At the r2SCAN+U level, Cu3Mn3O8 in R-3m shows a shortest Mn–O distance of 1.95 Å and a shortest Cu–O distance of 1.97 Å.

At the r2SCAN level, Mo2CuAl5 in P4/mmm shows a DOS(E_F) of 0.096 per eV per atom.

At the r2SCAN level, AlMoTiHf in No. 99 shows a DOS(E_F) of 0.54 per eV per atom.

According to r2SCAN+U, SrCa2CoF8 in P2/m has a volume of 13 A^3/atom.